Simulation summary

Compound & Space group & System & Theory & Remark & Result \\
\hline
Sc6FeSe2 & No. 189 & (10-10)-oriented surface, 19.0 Å film & DFT (r2SCAN) & doubtful: the cells may differ in a second way, such as a distortion that only some of them made, so their differences needn't come from the stated change & mean NN distance 2.704 Å; minimum interatomic distance 2.475 Å \\
Fe5Al4Si & P4/mmm & (110) surface, 6.0 Å film & DFT-PBEsol & - & mean NN distance 2.408 Å; film thickness t from the outermost nuclear positions 4.272 Å; minimum interatomic distance 2.311 Å \\
CsO2Cl & No. 63 & (100)-oriented surface, 9.7 Å film & DFT (r2SCAN) & - & mean NN distance 1.950 Å; film thickness t from the outermost nuclear positions 8.935 Å; minimum interatomic distance 1.558 Å \\
Sc4Ge2O & No. 139 & (100)-oriented surface, 4.1 Å film & DFT (r2SCAN) & - & mean NN distance 2.410 Å; film thickness t from the outermost nuclear positions 2.377 Å; minimum interatomic distance 2.075 Å \\
Na3ScBr6 & No. 163 & (0001)-oriented surface, 12.9 Å film & DFT-PBEsol & - & mean NN distance 2.734 Å; film thickness t from the outermost nuclear positions 9.866 Å; minimum interatomic distance 2.562 Å \\
PtCu2 & I41/amd & (001) surface, 16.7 Å film & DFT (r2SCAN) & - & mean NN distance 2.586 Å; film thickness t from the outermost nuclear positions 14.81 Å; minimum interatomic distance 2.569 Å \\
IrRh2 & - & (001)-oriented slab, about 11 Å thick, with Ni for the outermost Ir & DFT-PBEsol & - & mean NN distance 2.588 Å; thickness between the outermost atoms 9.233 Å; dNN between a substituted site and the rest of the film 2.526 Å \\
FeCo5Al6 & Cmmm & (010) surface, 6.0 Å film & DFT (r2SCAN) & - & mean NN distance 2.422 Å; film thickness t from the outermost nuclear positions 4.299 Å; minimum interatomic distance 2.407 Å \\
MgSc3In2 & - & (110)-oriented slab, about 8 Å thick, with Ga for the outermost In & DFT-PBEsol & - & mean NN distance 2.953 Å; thickness between the outermost atoms 5.170 Å; dNN between a substituted site and the rest of the film 2.927 Å \\
Ag2InSe2S & No. 9 & (010)-oriented surface, 6.2 Å film & DFT (r2SCAN) & - & mean NN distance 2.492 Å; film thickness t from the outermost nuclear positions 4.628 Å; minimum interatomic distance 2.434 Å \\
CoNiGe & No. 26 & (110)-oriented surface, 10.0 Å film & DFT (r2SCAN) & - & mean NN distance 2.353 Å; film thickness t from the outermost nuclear positions 9.227 Å; minimum interatomic distance 2.273 Å \\
Pd6Au5In & Immm & (001) surface, 18.7 Å film & DFT (r2SCAN) & - & mean NN distance 2.762 Å; film thickness t from the outermost nuclear positions 17.11 Å; minimum interatomic distance 2.709 Å \\
SrNiCu2Ga4 & No. 166 & (10-10)-oriented surface, 5.9 Å film & DFT (r2SCAN) & - & mean NN distance 2.521 Å; film thickness t from the outermost nuclear positions 5.667 Å; minimum interatomic distance 2.289 Å \\
Ti4O5 & No. 87 & (001)-oriented surface, 6.2 Å film & DFT (r2SCAN) & - & mean NN distance 1.998 Å; film thickness t from the outermost nuclear positions 4.676 Å; minimum interatomic distance 1.942 Å \\
Sr2Rh & - & (111) film, about 8 Å thick, with Na for the outermost Sr & DFT-PBEsol & - & mean NN distance 2.983 Å; thickness between the outermost atoms 5.965 Å; dNN between a substituted site and the rest of the film 3.156 Å \\
Ag2AsSe3 & No. 44 & (010)-oriented surface, 18.0 Å film & DFT (r2SCAN) & - & mean NN distance 2.473 Å; film thickness t from the outermost nuclear positions 16.04 Å; minimum interatomic distance 2.337 Å \\
SrPd2Sb2 & - & (100)-oriented slab, about 14 Å thick, with Cu for the outermost Pd & DFT-PBEsol & - & mean NN distance 2.746 Å; thickness between the outermost atoms 12.02 Å; dNN between a substituted site and the rest of the film 2.575 Å \\
CsMgI3 & No. 194 & (10-10)-oriented surface, 7.0 Å film & hybrid DFT (HSE06) & - & mean NN distance 3.103 Å; film thickness t from the outermost nuclear positions 4.545 Å; minimum interatomic distance 2.879 Å \\
Sc4Ru3Fe & No. 139 & (100)-oriented surface, 8.9 Å film & DFT (r2SCAN) & - & mean NN distance 2.654 Å; film thickness t from the outermost nuclear positions 6.994 Å; minimum interatomic distance 2.590 Å \\
V5Cr & No. 194 & (10-10)-oriented surface, 4.3 Å film & DFT (r2SCAN) & - & mean NN distance 2.261 Å; film thickness t from the outermost nuclear positions 2.499 Å; minimum interatomic distance 2.117 Å \\
TiV6Mn2 & No. 12 & (100)-oriented surface, 4.4 Å film & DFT (r2SCAN) & doubtful & mean NN distance 2.583 Å; film thickness t from the outermost nuclear positions 3.502 Å; minimum interatomic distance 2.515 Å \\
Ta11Nb & No. 65 & (010)-oriented surface, 13.9 Å film & DFT (r2SCAN) & - & mean NN distance 2.804 Å; film thickness t from the outermost nuclear positions 11.54 Å; minimum interatomic distance 2.773 Å \\
MgZrSb2 & P-3m1 & (10-10) surface, 7.1 Å film & DFT (r2SCAN) & - & mean NN distance 2.872 Å; film thickness t from the outermost nuclear positions 5.955 Å; minimum interatomic distance 2.863 Å \\
IrRhZnSn & - & (110)-oriented slab, about 9 Å thick, with Ru for the outermost Ir & DFT-PBEsol & - & mean NN distance 2.620 Å; thickness between the outermost atoms 6.893 Å; dNN between a substituted site and the rest of the film 2.580 Å \\
LaScO3 & No. 187 & (11-20)-oriented surface, 17.8 Å film & hybrid DFT (HSE06) & - & mean NN distance 2.159 Å; film thickness t from the outermost nuclear positions 17.55 Å; minimum interatomic distance 1.892 Å \\
ZrTiC & C2/m & (001) surface, 10.8 Å film & DFT (r2SCAN) & - & mean NN distance 2.172 Å; film thickness t from the outermost nuclear positions 9.179 Å; minimum interatomic distance 2.129 Å \\
CsNa2TaS4 & No. 121 & (100)-oriented surface, 14.4 Å film & hybrid DFT (HSE06) & - & mean NN distance 2.547 Å; film thickness t from the outermost nuclear positions 13.68 Å; minimum interatomic distance 2.241 Å \\
MgTe & No. 166 & two-dimensional crystal, 4 layers & HSE06+D3 & - & mean NN distance 2.776 Å; thickness between the outermost atoms 25.05 Å; mean layer spacing 7.124 Å \\
Hf4C2AsS & No. 187 & (11-20)-oriented surface, 5.0 Å film & DFT (r2SCAN) & - & mean NN distance 2.313 Å; film thickness t from the outermost nuclear positions 4.128 Å; minimum interatomic distance 2.172 Å \\
Cs2TeI4 & No. 139 & (101)-oriented surface, 19.3 Å film & hybrid DFT (HSE06) & - & mean NN distance 3.253 Å; film thickness t from the outermost nuclear positions 16.60 Å; minimum interatomic distance 2.950 Å \\
Cs2GeSeTe & No. 11 & (010)-oriented surface, 8.8 Å film & DFT-PBEsol & - & mean NN distance 2.872 Å; film thickness t from the outermost nuclear positions 7.605 Å; minimum interatomic distance 2.398 Å \\
BaPt3As & Cmcm & (100) surface, 12.7 Å film & DFT (r2SCAN) & - & mean NN distance 2.566 Å; film thickness t from the outermost nuclear positions 11.37 Å; minimum interatomic distance 2.356 Å \\